Simulation summary

At the PET-MAD-S 1.6+D3(BJ) (machine-learned potential) level, an I substitutional on Se (I<sub>Se</sub>) in Cu<sub>2</sub>HgSiSe<sub>2</sub>Te<sub>2</sub> [C2] (1 in 8) shows an energy of substitution of 0.80 eV.

According to BEEF-vdW, Fe<sub>4</sub>Pt [I4/m] has an average DOS within approximately ±0.4 eV of the Fermi level of 0.721 states/eV per atom, a spin polarisation of the electronic states near the Fermi level of -48.85 % and a largest local magnetic moment (spin contribution) of 2.696 Bohr magnetons.

According to DFT-PBEsol, the (110) surface of Co<sub>7</sub>Ge<sub>3</sub> [C2/m] (14.3 Å film) has a surface energy γ of 2.33 J/m2.

According to rVV10, Al4Se5S [Cm] has a hole effective mass m<sub>h</sub>* harmonically averaged over directions of 0.530 m_0, a Voigt–Reuss–Hill shear modulus of 19.12 GPa, a Young's modulus E in the Hill approximation of 49.18 GPa, a largest normal-mode wavenumber at the simulation cell's Brillouin-zone center of 424.6 cm-1, a formation energy referenced to the Cmc21 phases of Al<sub>2</sub>S<sub>3</sub> and Al<sub>2</sub>Se<sub>3</sub> of 8.901 meV/atom and a ν<sub>VRH</sub> of 0.286.

At the DFT-HSE06 level, the (11-20) surface of GaBAs<sub>2</sub> [P3m1] (7.3 Å film) shows a nearest-neighbor distance averaged over all atoms of 2.141 Å, a distance between the top and bottom atomic planes of the slab of 6.381 Å and a shortest nearest-neighbor distance of 2.016 Å.

According to TASK, a neutral Cd-on-In antisite (Cd<sub>In</sub>) (6-fold site) in Cd<sub>3</sub>In<sub>2</sub>GeO<sub>8</sub> [Cm] (28-atom cell) has a theoretical largest spacing between adjacent energy levels near the Fermi level of 1.532 eV and a theoretical energy of the lowest unoccupied state relative to the highest occupied state of 0.000 eV.

At the optB88-vdW level, an In substitutional on Cd (In<sub>Cd</sub>) (site 2 of 2) in Be<sub>2</sub>Cd<sub>2</sub>Zn<sub>3</sub>S<sub>7</sub> [Cm] (1 in 6) (remark: doubtful: the moment doesn't fit the electron count, so bands are partly filled on this k-mesh) shows a total magnetic moment per cell of 0.890 Bohr magnetons and a largest local magnetic moment (spin contribution) of 0.228 Bohr magnetons.

According to DFT-r2SCAN, the (110) surface of TaMn<sub>4</sub>Al<sub>3</sub> [P4/mmm] (4.2 Å film) has a theoretical E<sub>gap</sub> of 0.00 eV.

At the DFT-PBEsol level, a S substitutional on Se (S<sub>Se</sub>) in ordered CdSe<sub>0.5</sub>Te<sub>0.5</sub> [Pmc2<sub>1</sub>] (1 in 8) shows a theoretical largest spacing between adjacent energy levels near the Fermi level of 0.500 eV and a theoretical energy of the lowest unoccupied state relative to the highest occupied state of 0.500 eV.

At the rMS-RPBEl level, a neutral Ge monovacancy (V<sub>Ge</sub>) in Pt<sub>7</sub>Ge [Fm-3m] (32-atom cell, Pt-rich) shows a formation energy E<sub>f</sub> of 0.23 eV.

At the PET-MAD-S 1.6 (machine-learned potential) level, the (100) surface of Hf<sub>2</sub>Nb<sub>2</sub>CN<sub>2</sub> [Imm2] (11.0 Å film) shows a surface energy γ of 1.80 J/m2.

According to r2SCAN+rVV10, a neutral As monovacancy (V<sub>As</sub>) in LaPtAs [P6<sub>3</sub>/mmc] (36-atom cell, from the pure elements) has a formation energy E<sub>f</sub> of 3.62 eV.

At the DFT-r2SCAN level, the (11-20) surface of IrB3 [P-6m2] (7.3 Å film) shows an average DOS within approximately ±0.2 eV of the Fermi level of 0.363 states/eV per atom.

According to PET-OMat-S (machine-learned potential), the (100) surface of Sc2CoAl4Ge2 [I4/mmm] (8.0 Å film) has a surface energy γ of 1.30 J/m2.

According to DFT-r2SCAN, a neutral O monovacancy (V<sub>O</sub>) in Cu<sub>7</sub>BiO<sub>12</sub> [Im-3] (40-atom cell) has an average outward displacement of the defect's nearest neighbors of 0.030 Å and a maximum change in position of a host atom of 0.157 Å.

According to DFT-r2SCAN, Pb at the Tl position in ScTlGeBr6 [P312] (site fraction 1/6) has an energy of substitution of 1.73 eV.

At the MACE-MPA-0 (machine-learned potential) level, the (010) surface of Sn<sub>5</sub>GeSe<sub>6</sub> [C2/m] (18.7 Å film) shows a surface energy γ of 0.21 J/m2.

At the rev-vdW-DF2 level, Zr<sub>3</sub>GeS<sub>2</sub>Se<sub>6</sub> [P1] shows a formation energy of -1.07 eV per atom.

According to DFT-r2SCAN, the (10-11) surface of Eu<sub>2</sub>O<sub>2</sub>S [P-3m1] (5.9 Å film) has a vacuum work function of 2.61 eV.

At the r2SCAN+D3(BJ) level, an atomically thin sheet of WSSe [Pnnm] (1 layer) shows an E<sub>vac</sub> − E<sub>VBM</sub> of 5.55 eV.

According to DFT (LDA), ordered Mo<sub>0.5</sub>W<sub>0.5</sub>B<sub>2</sub> [Cm] has an average DOS within approximately ±0.4 eV of the Fermi level of 0.290 states/eV per atom.

At the DFT-HSE06 level, CdSnO<sub>3</sub> [Pnma] shows a formation energy of -1.44 eV per atom.

According to MACE-MPA-0 (machine-learned potential), Zr<sub>6</sub>C<sub>3</sub>O<sub>2</sub> [C2/m] has a volume per atom of 13.9 Å³/atom.

At the PBEsol+DMFT level, the (001) surface of Co<sub>2</sub>Ge [P4/nmm] (11.7 Å film) shows a maximum long-time d-shell magnetic moment in the paramagnetic phase of 1.046 Bohr magnetons, a maximum instantaneous local moment of a d shell of 1.618 Bohr magnetons and a QP mass enhancement of 2.243.